W-Ag compound WAg<sub>3</sub> (space group I4/mmm) | SevenNet-l3i5 (machine-learned potential) | volume 17.4 Å³/atom